DFT results

formula & symmetry & system & method & remark & result \\
\hline
cubic Dy$_2$O$_3$ & - & substitutional silicon impurity at the oxygen site (SiO) & r²SCAN with HSE06 band edges & an unsure finite-size correction; such peaks were too low in GaN & peak emission energy E$_{em}$ for hole capture at charge +3 (if radiative) 2.32 eV \\
reaction of adsorbed Al(CH$_3$CH(CH$_2$)CH$_3$)2 with adsorbed TiCl$_4$ to form adsorbed Al(CH$_3$CH(CH$_2$)CH$_3$)2Cl and TiCl$_3$ on the Al-terminated (110) surface of γ-TiAl & - & - & rev-vdW-DF2 & this method puts whole depositions too far uphill & reaction energy with each species adsorbed separately 0.32 eV \\
reaction Al(iPr-amd)I* → AlI* + iPr-amd* on Al/Co-terminated CoAl(110) & - & iPr-amd: N,N'-diisopropylacetamidinate & optB88-vdW//rev-vdW-DF2 & the same calculation in rev-vdW-DF2 missed its lab check; a bond is so stretched that an adsorbate may be little more than its pieces; the program warned about an electronic state; the barrier may be far too high, as the path may not begin at the reactant's lowest pose & activation energy from the adsorbed reactant 1.55 eV \\
β-Ga2O3 (C2/m) with H on 1.67% of the O sites (9.5×10²⁰ cm⁻³) & - & periodic array of neutral dopants, site beside 3 Ga (1 of them tetrahedral), at the undoped r2SCAN lattice, site symmetry m & DFT-r2SCAN & not checked against measurements; another form is close in energy, and other methods may prefer it & average distance from H to its nearest neighbors 2.063 Å; smallest interatomic separation between H and its nearest neighbors (NN) 1.617 Å; largest first-shell H–neighbor separation 2.286 Å; H displacement from the substitutional site 0.23 Å; average bond length of the replaced host atom before doping 1.909 Å; mean Δa/a$_0$ (free cell) 0.204 % \\
TiPt$_8$ & I4/mmm & - & TASK & not checked against measurements & (ρ₀λ)_a, constant mean free path 7.95 ×10⁻¹⁶ Ω m²; product of bulk resistivity and electron mean free path for current along c, with constant mean free path 7.04 ×10⁻¹⁶ Ω m²; direction-averaged ρ₀λ product (constant mean free path approximation) 7.62 ×10⁻¹⁶ Ω m² \\
gas-phase dissociative electron attachment e⁻ + SnCl2(NMe2) → SnCl(NMe2)⁻ + Cl & - & - & r²SCAN-D4//ωB97X-D3(BJ) & not checked against measurements & thermodynamic energy threshold E$_{thr}$ at 0 K 1.54 eV \\
P63mc 4H-SiC with 0.781% substitution of Si by Al (3.8×10²⁰ cm⁻³) & - & neutral impurity under periodic boundary conditions, hexagonal-layer site surrounded by 4 C, site-symmetry group 3m, cell held at the undoped r2SCAN lattice, without spin-orbit coupling & TASK on r²SCAN geometries & not checked against measurements; another form is close in energy, and other methods may prefer it & doped-to-undoped band velocity ratio at the Fermi surface, corrected for supercell band folding 0.96; Bloch character of the unfolded band at the Fermi energy 72 %; site-projected band weight on Al (Fermi surface) 1.7 %; Fermi-surface band character from the original atom on the dopant site, before substitution 0.2 % \\
H$_2$S on amorphous HfO$_2$ with 6.7 OH/nm² & - & adsorbed as the whole molecule, 0.84 per square nanometre & RPA+rSE@PBEsol//r²SCAN+rVV10 & not checked against measurements; one small patch, and a learned potential made the glass & adsorption energy E$_{ads}$ (negative = exothermic) -0.65 eV \\
amorphous indium zinc oxide with an atomic In:Zn ratio of 1:5 & - & O atom (bonded to 1 In and 3 Zn; 2.86 Å from the defect) at an O vacancy (charge 0; the missing O was bonded to 4 Zn; nearest metals Zn at 1.5 Å, Zn at 1.8 Å, Zn at 2.0 Å, Zn at 2.4 Å and Zn at 3.2 Å) & HSE06 on r²SCAN geometries & such values missed their lab check; a learned potential made the glass & C_Q(¹⁷O) -1.65 MHz \\
Cu & Fm-3m & Al-Cl pair (Al on Cu's site and Cl on Cu's site), 108 atoms in the defect-free supercell & PBEsol on rescaled r²SCAN geometries & the same calculation in r2SCAN missed its lab check on indium's pairs in Cu and Ag & E$_b$ of the most stable configuration found (E$_b$ > 0 for attraction) 0.013 eV \\
gas-phase dissociation SeH(vinyl)⁻ → SeH⁻ + C2H3 & - & - & ωB97M-V//ωB97X-D3(BJ) & not checked against measurements; the ion is at best metastable & E$_{diss}$ at 0 K 0.19 eV \\
B-Ta2O5 & C2/c & Ag on Ta's site & r²SCAN with HSE06 band edges & a further charge may be stable; a lower state may be missing; the carriers may be the host's own; a charge may not be stable & highest stable charge q 4 e \\
amorphous-phase InGaZnO$_4$ & - & In atom (bonded to 5 O; 3.90 Å from the defect) at an O vacancy holding one H (charge -1; as H on metal; the missing O was bonded to 1 In, 1 Ga and 2 Zn; nearest metals Ga at 2.0 Å, In at 2.1 Å, Zn at 2.3 Å, Zn at 2.4 Å and In at 3.6 Å) & HSE06 on r²SCAN geometries & such values missed their lab check, which had only other elements; a learned potential made the glass; it may ionize in a larger cell; metals trap two of the electrons, and in HSE06 such forms are almost never as stable as charge +1 & nuclear quadrupole interaction constant C_Q(¹¹⁵In) 164 MHz \\
In$_3$AlAs$_4$ & P-43m & substitutional carbon impurity at the arsenic site (CAs), ordered alloy & DD-RSH-CAM + a hydrogenic model with r²SCAN's band mass & spin-orbit coupling matters here, and is left out; this method missed its lab check & acceptor level (-1/0) above E$_v$ 0.04 eV; acceptor level (-1/0) below E$_c$ 1.11 eV \\
(110) facet of IrAl, Al/Ir-terminated, with adsorbed AlCl & - & surface cell area 1.02 nm² & rev-vdW-DF2 & - & work function for an areal density of 4.9 adsorbates per nm² 5.48 eV; Bader net charge per adsorbed species (mean) at 4.9/nm² 1.10 e; work function for an areal density of 5.9 adsorbates per nm² 5.34 eV; Bader net charge per adsorbed species (mean) at 5.9/nm² 1.13 e; work function for an areal density of 6.8 adsorbates per nm² 4.73 eV; Bader net charge per adsorbed species (mean) at 6.8/nm² 1.14 e \\
interstitial H in amorphous In-Ga-Zn oxide (In:Ga:Zn = 2:1:3) & - & - & DFT-r2SCAN & a learned potential made the glass; not checked against measurements & site-to-site standard deviation of the minimum single-hop proton migration barrier to another O, q = +1 0.20 eV \\
fourth intermediate in the aqueous cleavage of the Si-N bond of Si(NH2)2F-NHSiH3 (a cluster model of silicon nitride) by water (helped by NH3) & - & 3 further explicit waters, etchant at 1 mol/L, associative path; at this point: adduct & B3LYP-D4/C-PCM & - & Si(central)–N(leaving) bond length 1.973 Å; Si-O bond length (entering group) 1.605 Å; bond angle between the newly attached and departing groups 94 ° \\
cubic SrTiO$_3$ & - & substitutional zirconium impurity at the strontium site (ZrSr), each chemical potential set to the energy per atom of the pure element & rev-vdW-DF2 with HSE06 band edges & not checked against measurements & defect formation enthalpy with the Fermi energy at midgap -1.39 eV; preferred defect charge q with the electron chemical potential at mid-gap 2 e \\
Pt & Fm-3m & Ag on Pt's site at the coherent twin boundary on (111) & DFT-r2SCAN & this method missed its lab check & change in fault energy per 1% of sites, estimated for a dilute random solid solution -2.1 mJ/m² \\
*AlF$_3$ → *AlF$_2$ + *F on the Al/Rh-terminated RhAl(110) facet & - & - & harmonic transition-state theory on r²SCAN+rVV10//rev-vdW-DF2 & the same calculation in rev-vdW-DF2 missed its lab check on barriers & log10 of the rate constant of the forward reaction in s⁻¹ at 200 °C 5.8; log10 of the rate constant of the forward reaction in s⁻¹ at 300 °C 7.2; log10 of the rate constant of the forward reaction in s⁻¹ at 400 °C 8.1; log10(k$_{rev}$/s⁻¹) at 300 °C, per site at unit coverages 11.4; log10 γ at 300 °C, γ = reaction probability per gas-surface collision 0.0 \\
a (001) superlattice of rock-salt MgO and BeO & - & 2 and 1 cation planes in turn, stress-free, space group Cc, pseudocubic axes a ≤ b & DFT-PBEsol & the same calculation in r2SCAN+rVV10 missed its lab check; the rock-salt cell is probably only metastable; functionals give different forms of the rock-salt cell; functionals give different space groups & frequency of the a-polarised soft phonon 232 cm⁻¹; b-axis soft-mode frequency 303 cm⁻¹; c-axis soft-mode frequency 365 cm⁻¹; fraction of the a-axis ionic permittivity due to the soft mode 0.12; relative weight of the soft mode in the phonon part of the permittivity (E ∥ b) 0.21; proportion of the ionic dielectric response along c arising from the soft phonon 0.38 \\
beta-Si3N4 & P63/m & Mg on Si's site next to interstitial H, charge 0, spin 1/2, about Cs symmetry, nucleus: Si with 4 N at 1.71 to 1.73 Å, 1.73 Å from the atom with the most spin & DD-PBE0 on HSE06 geometries & - & N↑ − N↓ in the atom's Voronoi cell 0.006 electrons \\
4H-SiC (P63mc) with N on 2.78% of the C sites (1.3×10²¹ cm⁻³) & - & periodic array of neutral dopants, site beside 4 Si (hexagonal), at the undoped r2SCAN lattice, site symmetry 3m, no spin-orbit coupling & LAK on r²SCAN geometries & the same calculation in HSE06 missed its lab check; another form is close in energy, and other methods may prefer it & calculated energy gap change of the dopant-free host with an equal number of excess electrons in a homogeneous neutralizing background -0.034 eV; optical effective mass of the undoped host with the same number of electrons added in a jellium background 0.454 m_e; unscreened plasma energy ħω_p of the undoped host at the same electron density in jellium 2.02 eV \\
Ga$_2$O$_3$ & R-3c & slip by 1/3[20-2-1] on (01-12), glide plane in the 1.43 Å interlayer gap & HSE06 on r²SCAN geometries & not checked against measurements; the true top may lie between two points & unstable stacking-fault energy, also relaxed sideways 4223 mJ/m² \\
the gas-phase dissociative ionization e⁻ + CHF2O → COF2 + H⁺ + 2 e⁻ & - & parent molecule: difluoromethoxy radical & B2GP-PLYP-D3(BJ)//ωB97X-D3(BJ) & not checked against measurements & thermodynamic energy threshold E$_{thr}$ at 0 K 13.69 eV \\
diamond cubic Si & Fd-3m & Ge on Si's site next to Zn on Si's site, charge 0, spin 1, about Cs symmetry, nucleus: Si with 4 Si at 2.36 to 2.37 Å, 7.73 Å from the atom with the most spin, mean of 2 alike & PBEsol on HSE06 geometries & the ground state is unsure; the isotropic part lacks core polarization & isotropic HFCC of ²⁹Si -5.02 MHz; anisotropic part b of the silicon-29 hyperfine interaction (where A∥ = a + 2b) -1.94 MHz \\
gaseous Mo(NtBu)2Me⁻ & - & singlet, anion of: bis(tert-butylimido)(methyl)molybdenum & ωB97X-D3(BJ) & a ground state's spin is unsure & zero-point energy 7.798 eV \\
(-111)-oriented β-ZrF$_4$ surface & - & reaction Zr(acac)3* + F* + Hacac(g) → Zr(acac)4* + HF(g) at a top Zr atom (originally bonded to 6 F), 1.80 nm² surface cell & r²SCAN+rVV10 & not checked against measurements; a state may be metastable & reaction energy of the ligand's uptake 0.46 eV \\
180° (100) domain wall of tetragonal BaTiO$_3$ & - & with a and b clamped to SrTiO3 & r²SCAN+rVV10 & not checked against measurements & calculated bandgap (of a single domain, on the supercell's k-mesh) 2.3 eV; calculated bandgap (with the walls, on the supercell's k-mesh) 2.3 eV; VBM position relative to the single-domain VBM 0.00 eV; E$_c$ − E$_c$(single domain) -0.01 eV \\
SiBr$_3$* on the Si-terminated hexagonal MoSi$_2$(10-11) surface & - & - & rev-vdW-DF2 & the surface itself rearranges & net QTAIM charge on the adsorbate -0.41 e; work-function difference between the surface with and without the adsorbate, one adsorbate per 1.07 nm² -0.20 eV; highest harmonic wavenumber of the adsorbate 419 cm⁻¹ \\
elementary step Si$_3$H$_8$* + * → SiH$_3$SiH$_2$SiH$_2$* + H* on CoSi$_2$(111) with Si termination & - & - & optB88-vdW//rev-vdW-DF2 & not checked against measurements; an adsorbed state has a lower form, perhaps behind a barrier; a pose with a barely broken bond is lower & reaction energy with each species adsorbed separately -0.84 eV \\
rhombohedral InGaZnO$_4$ (R3m) with Ti substituting for 11.1% of the Zn (1.4×10²¹ dopants per cm³) & - & crystal with separate Ga and Zn layers, neutral dopants in a periodic supercell, undoped r2SCAN lattice parameters, without SOC & DFT-r2SCAN & not checked against measurements; dopant states pin the Fermi level, so the carrier count is an estimate & dopant-induced VB edge shift (host-core reference) -0.182 eV; Bloch spectral weight of the VB edge 70 %; proportion of the VBM wavefunction residing on Ti 0.6 %; minority-spin VBM minus majority-spin VBM 0.002 eV; ΔE$_{CBM}$ (doped minus undoped, host cores aligned) -0.003 eV; unfolded weight at the conduction band edge E$_c$ 98 % \\